Computed values

| crystal | space group | theory | result |
|---|---|---|---|
| InCsSiS$_{4}$ | I-4 | r²SCAN+rVV10 | volume 29.2 Å³/atom |
| VNa$_{3}$O$_{4}$ | Pmn2$_{1}$ | DFT (r2SCAN) | electronic permittivity 2.55; lowest optical vibration at Γ 90 cm⁻¹; highest vibration at Γ, with the longitudinal shift 904 cm⁻¹ |
| TaPt6Sb | P21/m | DFT (r2SCAN) | magnetic moment 0.00 μB/atom |
| ThIrC | P42/mmc | phonons alone in r²SCAN, at 300 K | mean free path of electrons at 300 K in r2SCAN 9.7 nm |
| HgHfB$_{2}$O$_{6}$ | R-3 | DFT (r2SCAN) | shear modulus 38 GPa; Young's modulus 106 GPa |
| Ni$_{5}$Sr$_{2}$Si$_{3}$ | R-3m | r²SCAN+rVV10, from the Fermi surface | mean plasma frequency 5.13 eV |
| Zn$_{3}$Ba$_{2}$I | R-3m | r²SCAN+rVV10 | share of sunlight that a flat surface absorbs 49 %; plasmonic quality −ε1/ε2 at 633 nm 0.04; reflectance at 633 nm 52 % |
| Rh$_{2}$As | Fm-3m | r²SCAN, from the optical spectrum | plasma energy of the free electrons 6.31 eV |